Calculated properties

Calculations on MgNb2Ni3 (space group #123) with r2SCAN meta-GGA yield an atomic volume of 14 Å³ per atom.